DFT results

With r²SCAN+rVV10, we obtain for the reaction RuO3(OH)* + H2 → RuHO3* + H2O on hydroxylated monoclinic ZrO2(-111), with 4.5 bridging OH per nm², carrying the product of O-H* + RuO4 → O-RuO3(OH)* (1.33 nm² supercell) a Bader charge of the reacting Zr atom at the transition state of 2.72 e, a Bader charge of the reacting Ru atom at the transition state of 2.38 e and a Bader charge of the reacting O atom at the transition state of -1.20 e. With HSE06 (relaxed in HSE06), we obtain for Cl-doped amorphous In-Ga-O (one Cl_O, In:Ga = 3:1) (E_F at the conduction band edge, referenced to half the total energies of Cl₂ and O₂) (remark: a learned potential made the glass; not checked against measurements; some sites trap no further electrons) a standard deviation over sites of the formation energy (charge +1) of 0.37 eV. With rev-vdW-DF2//r²SCAN+rVV10, we obtain for ReO3Me adsorbed on α-cristobalite SiO2(101) with 4.9 single silanols per nm² (coverage 0.61 per nm², intact) (remark: the same calculation in r2SCAN+rVV10 missed its lab check) an adsorption energy (negative if bound) of -0.56 eV. With r²SCAN, we obtain for an interstitial carbon impurity at the asymmetric Σ75 (3 4̄ 0)/(2 1̄1 10) grain boundary with 52.2° misorientation in RuAl (CsCl structure) (125 sites prescreened with a machine-learned potential, this one at rank 40 from the most stable, 0.75 solute atoms per square nanometre) (remark: not checked against measurements; the solute changed the boundary's structure) a segregation energy from its most stable site in bulk RuAl (negative if bound) of -0.22 eV. With B2GP-PLYP-D3(BJ)//ωB97X-D3(BJ), we obtain for dissociative electron ionisation of an isolated CHF₂CN molecule giving neutral CHFCN, F⁺ and 2 outgoing electrons (parent molecule: difluoroacetonitrile) (remark: this method's mean absolute error is over its lab check's limit) a thermochemical threshold energy at 0 K of 21.87 eV. With ωB97M-V//ωB97X-D3(BJ), we obtain for the gas-phase DEA reaction NiF₂ + e⁻ → NiF + F⁻ (remark: not checked against measurements) a thermochemical threshold energy at 0 K of 1.68 eV. Calculations on the reaction MoOF4 → MoF4* + O* at a full inhibitor layer of aniline (bound by aniline → C6H6N* + ½ H2; 2.0 per nm²) on bare W(110) (1.48 nm² cell, gas at 10 Pa) with transition-state theory on rev-vdW-DF2//r²SCAN+rVV10 (remark: not checked against measurements; with estimated vibrations) yield a log10 of the net rate per site in s⁻¹, ignoring competing reactions (250 °C) of 4.2, a log10 of the net rate per site in s⁻¹, ignoring competing reactions (400 °C) of 3.9 and a log10 of the net rate per site in s⁻¹, ignoring competing reactions (550 °C) of 3.5. With r²SCAN+rVV10, we obtain for a vacuum-separated HfO₂ (110) slab containing 8 cation planes and constructed from the cubic structure (space group Fm-3m) (36 Å² surface cell, 2 H₂O added to each of the top and bottom faces) (remark: not checked against measurements; the film left that phase as it relaxed, and what it became depends on the search) a mean cation Bader charge in cation layer 1 (counted from the surface, mean of both faces) of 2.64 e, a mean cation Bader charge in cation layer 2 (counted from the surface, mean of both faces) of 2.66 e, a mean cation Bader charge in cation layer 3 (counted from the surface, mean of both faces) of 2.66 e and a mean cation Bader charge in cation layer 4 (counted from the surface, mean of both faces) of 2.66 e. With r²SCAN, we obtain for an O atom (bonded to 1 In, 1 Ga and 1 Zn; 3.92 Å from the defect) at interstitial H (charge +1; as a hydroxyl; nearest metals Zn at 2.5 Å, In at 2.6 Å, Zn at 2.6 Å, In at 2.8 Å and In at 3.0 Å) in low-density non-crystalline InGaZnO₄ (mass density 4.75 g/cm³) (remark: not checked against measurements; a learned potential made the glass; without the cell's charged background, about 0.2 eV higher per unit of positive charge; with the core hole its sign may differ) an initial-state O 1s binding-energy shift (relative to its element's mean in the defect-free film) of 0.42 eV and an initial-state O 1s binding-energy shift (relative to the same atom without the defect) of 0.21 eV. Calculations on substitutional oxygen on the carbon site adjacent to substitutional boron on the carbon site (O_{C}–B_{C}) in 4H-silicon carbide [P6₃mc, #186] (4H, q = +1, Cs symmetry) with RPBE at r²SCAN's lattice yield a mean distance from B to 3 Si neighbours (for the defect's B) of 1.889 Å and a mean distance from O to 3 Si neighbours (for the defect's O) of 1.940 Å. With harmonic transition-state theory on optB88-vdW//rev-vdW-DF2, we obtain for dissociation of adsorbed SiCl₂I₂ into SiClI₂* and Cl* on Si-terminated NiSi₂(111) (remark: the same calculation in rev-vdW-DF2 missed its lab check on barriers; a lower path, on which other bonds change too, may exist) a log10 of the forward rate constant in s⁻¹ (200 °C) of 5.5, a log10 of the forward rate constant in s⁻¹ (300 °C) of 6.9, a log10 of the forward rate constant in s⁻¹ (400 °C) of 7.9, a log10 of the backward rate constant in s⁻¹ (300 °C, per site at unit coverages) of -3.7 and a log10 of the reaction probability per collision from the gas (300 °C) of -4.4. With r²SCAN ΔSCF, we obtain for a substitutional selenium atom adjacent to a substitutional boron atom (Se_{Si}–B_{Si}) in diamond cubic silicon (charge +1, atom: B with 3 Si at 2.08 Å and 1 Se at 2.46 Å, part of the defect) (remark: such values missed their lab check, which had only other elements; one k-point can split like atoms by about 0.3 eV) an initial-state part of the B 1s shift (relative to B on Si's site at charge -1) of 1.74 eV.